compound; space group; theory; ΘD (elastic) [K]
KMgSbBr5Cl; P1; HSE; 133.0
Al2BInP4; Amm2; HSE; 500.6
TaV2Si6; C222; GGA-PBEsol; 680.4
CuPt5; C2/m; GGA-PBEsol; 279.6
AsS5Zr4; C2/m; SevenNet-0 (machine-learned potential); 291.8
O5SeSn; C2/c; GGA-PBEsol; 330.1
Al2B3Ga3P8; P222; MACE-MPA-0 (machine-learned potential); 467.4
As4BeMgPbSn; I-4; r²SCAN; 267.0